compound & space group & system & theory & result \\
\hline
MgSiAsP & I2$_1$2$_1$2$_1$ & - & DFT-r2SCAN & RMS atomic displacement (As, a axis, 298 K) 0.087 Å; b-axis RMS displacement of As at 298 K 0.088 Å; root-mean-square displacement of arsenic along the c axis at 298 K 0.095 Å; RMS atomic displacement (P, a axis, 298 K) 0.088 Å; b-axis RMS displacement of P at 298 K 0.085 Å; root-mean-square displacement of phosphorus along the c axis at 298 K 0.095 Å \\
SrO(001) (rock salt type) covered by Bi(0001) & - & - & r2SCAN+rVV10 & equilibrium interface separation d$_{eq}$ 3.11 Å \\
In0.6875Al0.3125As/In0.4375Al0.5625As0.375P0.625 on AlP0.4375Sb0.5625(001) & - & - & HSE06 + spin-orbit coupling & CBM of In$_{0.4375}$Al$_{0.5625}$As$_{0.375}$P$_{0.625}$ relative to In$_{0.6875}$Al$_{0.3125}$As 0.495 eV \\
Mg$_2$CoZn & Imm2 & - & r2SCAN + spin-orbit coupling & magnetocrystalline anisotropy constant 0.0007 MJ/m³; magnetocrystalline anisotropy (MCA) 0.0003 meV per magnetic atom \\
Fe$_4$Zn & I4/m & - & r2SCAN + spin-orbit coupling & magnetocrystalline anisotropy constant -1.30 MJ/m³; magnetocrystalline anisotropy (MCA) -0.12 meV per magnetic atom \\
Zn$_7$P$_{10}$ & Fdd2 & electrons in the conduction band & HSE06 + spin-orbit coupling & Seebeck coefficient S at T = 600 K and doping concentration 1e+21 cm⁻³ -73 μV K⁻¹ \\
Ba$_3$Sb$_2$O & Pbam & substitutional S on the O site ($\mathrm{S_{O}}$), in the growth that favours it most & r2SCAN+rVV10 with HSE06 band edges & formation energy E$_f$ of the defect with charge 0 for a Fermi level at the top of the valence band 0.30 eV \\
SnGeS$_3$ & P2$_1$/c & - & r2SCAN + spin-orbit coupling & intrinsic thermopower at 900 K 156 μV K⁻¹ \\